Simulation summary

According to r2SCAN meta-GGA, AlPt₆Mg (No. 123) has a phonon resistivity ρph perpendicular to c at room temperature of 18.71 μΩ·cm, a ρph(300 K) along c of 19.98 μΩ·cm, an electron-phonon coupling parameter of 0.516 and an electronic MFP λe (T = 300 K) of 5.186 nm.
At the HSE06 hybrid DFT level, WRu2Pt (P4/mmm) shows a density of states N(E) averaged over approximately EF ± 0.2 eV of 0.303 states/eV per atom and an average Fermi velocity of 7.129 10⁵ m/s.
At the HLE17 level, Al₃PSb₂ (No. 44) (+3% (001) biaxial strain) shows a theoretical energy gap of 1.50 eV.
At the HSE12s level, Au₂SrAs₂ (No. 139) (cell parameters taken from SrPd₂As₂) shows a density of states N(E) averaged over approximately EF ± 0.2 eV of 0.285 states/eV per atom.